DFT results

According to r2SCAN+U, Cu2VO5 [Pnnm] has an E(lowest collinear) − E(spin spiral) of 0.0 meV per magnetic atom, a canting angle from collinear alignment of the spin spiral's closest spins that rotate relative to each other of 0.00 deg and a spin-spiral rotation angle per unit length of 0 ° per nm.

According to r2SCAN+U, Ruddlesden–Popper Sr3V2O7 has an E(lowest collinear) − E(spin spiral) of 0.0 meV per magnetic atom, a share of the cost of twisting the spins removed by exchange frustration of 100 %, a canting angle from collinear alignment of the spin spiral's closest spins that rotate relative to each other of 0.00 deg and a spin-spiral rotation angle per unit length of 0 ° per nm.

According to r2SCAN+U, Nd2NiMnO6 [P2_1/c] has an E(lowest collinear) − E(spin spiral) of 0.0 meV per magnetic atom, a share of the cost of twisting the spins removed by exchange frustration of 25 %, a canting angle from collinear alignment of the spin spiral's closest spins that rotate relative to each other of 0.00 deg and a spin-spiral rotation angle per unit length of 0 ° per nm.

At the r2SCAN level, Fe2CoAl4 [I4/mmm] shows an E(lowest collinear) − E(spin spiral) of 0.0 meV per magnetic atom, a spin-spiral rotation angle per unit length of 0 ° per nm and a canting angle from collinear alignment of the spin spiral's closest spins that rotate relative to each other of 0.00 deg.

According to r2SCAN, CoPt3O6 [Cmmm] has an E(lowest collinear) − E(spin spiral) of 0.0 meV per magnetic atom, a share of the cost of twisting the spins removed by exchange frustration of 35 %, a canting angle from collinear alignment of the spin spiral's closest spins that rotate relative to each other of 0.00 deg and a spin-spiral rotation angle per unit length of 0 ° per nm.

At the r2SCAN level, Ti2Mn4Al3 [I4/mmm] shows an E(lowest collinear) − E(spin spiral) of 0.0 meV per magnetic atom, a spin-spiral rotation angle per unit length of 0 ° per nm, a canting angle from collinear alignment of the spin spiral's closest spins that rotate relative to each other of 0.00 deg and a share of the cost of twisting the spins removed by exchange frustration of 0.00 %.

According to r2SCAN, Gd3InO6 [R-3] has an E(lowest collinear) − E(spin spiral) of 0.0 meV per magnetic atom, a canting angle from collinear alignment of the spin spiral's closest spins that rotate relative to each other of 0.00 deg and a spin-spiral rotation angle per unit length of 0 ° per nm.